First-principles data

Crystal	Symmetry	Functional	Remark	Calculated direct band gap [eV]
Pr3SbO3	C2/m	HSE	4f levels left out	1.45
stetindite (CeSiO4)	-	HSE	-	3.29